Calculated properties

Within HISS+SOC, the (110) surface of cubic SrAgBi intermetallic in F$\bar{4}$3m, No. 216 (5.0 Å film) is found to have a calculated band gap of 0.95 eV.
Within r²SCAN, a neutral Cu vacancy in YCu4Ga8 in C2/m (26-atom cell) is found to have a density of states within about 0.4 eV of the Fermi level of 0.281 states/eV per atom.
A neutral vacancy on the O sublattice ($\mathrm{V_{O}}$) in trigonal AcCuTeO$_{6}$ in P312, No. 149 (27-atom cell) was studied in GGA-PBEsol (remark: doubtful: two programs disagree under PBEsol), where its net spin moment of the cell equals 4 μB and its largest spin moment on one atom equals 0.917 μB.
Hf substituting for In (site 1 of 2) in InSb-IV in Cmcm (1 in 12) was studied in HSE06, where its substitution energy equals -0.12 eV.
Within r²SCAN, the (010) surface of monoclinic Sr$_{3}$RuC$_{4}$ (strontium ruthenium carbide) in C2/m, No. 12 (7.5 Å film) is found to have a density of states within about 0.2 eV of the Fermi level of 0.476 states/eV per atom.
Within r²SCAN, a Sn substitutional on Ga ($\mathrm{Sn_{Ga}}$) (site 1 of 7) in rhombohedral Ga$_{7}$AlP$_{2}$Sb$_{6}$ in R3m, No. 160 (14.3% Sn) is found to have a mean distance from the doped site to its 4 nearest neighbours of 3.048 Å and a change in volume per atom of 1.461 %.
Within r2SCAN+SOC, trigonal RaCa$_{2}$As$_{2}$ (radium calcium arsenide) in P$\bar{3}$m1, No. 164 is found to have a calculated smallest direct gap of 1.822 eV.
Within HSEsol, tetragonal ZrPd$_{6}$Sb (zirconium palladium antimonide) in P4/mmm, No. 123 is found to have a calculated band gap of 0.00 eV.
Within HSE06, the (100) surface of orthorhombic KLiCu$_{2}$Cl$_{4}$ (potassium lithium copper chloride) in I222, No. 23 (12.7 Å film) is found to have an ionization energy of 6.52 eV.
A (11-20) film of CsReCl6 (about 14 Å thick (on the ordered crystal's own axes), with F for the outermost Cl) was studied in r²SCAN, where its largest spin moment on one atom equals 1.443 μB.
Within r²SCAN, a Hf substitutional on Nb ($\mathrm{Hf_{Nb}}$) (site 2 of 3) in triclinic ZrNb$_{5}$C$_{5}$ (zirconium niobium carbide) in P$\bar{1}$, No. 2 (1 in 15) is found to have a density of states within about 0.4 eV of the Fermi level of 0.353 states/eV per atom.
orthorhombic GdPd$_{2}$Si$_{2}$ (gadolinium palladium silicide) in Fmmm, No. 69 was studied in HISS, where its volume equals 17.1 Å³/atom.
Within GGA-PBEsol, tetragonal Mg$_{4}$HfAg$_{5}$ intermetallic in P4/mmm, No. 123 (remark: without LO-TO splitting) is found to have a top optical phonon of 236 cm-1.
Within GGA-PBEsol, a neutral Ru-on-Mo antisite ($\mathrm{Ru_{Mo}}$) in tetragonal MoRu$_{4}$Al$_{3}$ intermetallic in I4/mmm, No. 139 (32-atom cell, from the pure elements) is found to have a defect formation energy of 1.47 eV.
Sb substituting for As (8-fold site) in Ca6As3O2 in Fmmm (1 in 9) was studied in HSE06, where its density of states within about 0.4 eV of the Fermi level equals 0.447 states/eV per atom.
A Sb substitutional on Zr ($\mathrm{Sb_{Zr}}$) in monoclinic ZrTiTe$_{4}$ (zirconium titanium telluride) in P2/m, No. 10 (1 in 4) was studied in r2SCAN+rVV10, where its substitution energy equals 3.19 eV.
CoRu5Ni2Cu6 in Amm2 was studied in SevenNet-0 (machine-learned potential), where its highest zone-centre vibration of the computed cell equals 234.4 cm⁻¹ and its energy of mixing from Co3NiCu3 and Ru3NiCu3 in the I4mm structure equals 12.35 meV/atom.
A thin film exposing the (010) face of Ti$_{2}$GaGe$_{3}$ (titanium gallium germanide) (about 11 Å thick (on the ordered crystal's own axes), with Zr for the outermost Ti) was studied in HSE06, where its work function equals 4.39 eV.
Within HSE06, the (10$\bar{1}$0) surface of hexagonal La$_{3}$CoAl$_{3}$Si$_{2}$ (lanthanum cobalt aluminum silicide) in P$\bar{6}$2m, No. 189 (12.2 Å film) is found to have a calculated band gap of 0.00 eV.
The (110) surface of orthorhombic V$_{2}$Cr$_{2}$GaSe$_{8}$ (vanadium chromium gallium selenide) in Imm2, No. 44 (15.1 Å film) was studied in HSEsol, where its calculated band gap equals 1.10 eV.
A thin film exposing the (10$\bar{1}$0) face of Hf$_{6}$CuTe$_{2}$ (hafnium copper telluride) (about 13 Å thick (on the ordered crystal's own axes), with Sn for the outermost Hf) was studied in r²SCAN, where its work function equals 4.35 eV.
Within r2SCAN+rVV10, a neutral Mn-on-Sb antisite in Mn2CoSb in F-43m (32-atom cell) (remark: doubtful: the run may have ended in a false, metastable or unconverged electronic or spin state) is found to have a density of states within about 0.4 eV of the Fermi level of 0.605 states/eV per atom, a spin polarisation near the Fermi level of -41.07 %, a net spin moment of the cell of 75.03 μB and a largest spin moment on one atom of 3.900 μB.
Within HSE06+D3(BJ), a two-dimensional crystal of monoclinic Zr$_{2}$TiS$_{4}$Se$_{2}$ in Cm, No. 8 (2 layers) (remark: doubtful) is found to have an ionization energy of 6.35 eV.
Within r²SCAN, a neutral Cu-on-Zr antisite ($\mathrm{Cu_{Zr}}$) (8-fold site) in rhombohedral Zr$_{4}$RhCu$_{3}$ intermetallic in R$\bar{3}$m, No. 166 (32-atom cell, from the pure elements) is found to have a defect formation energy of 0.86 eV.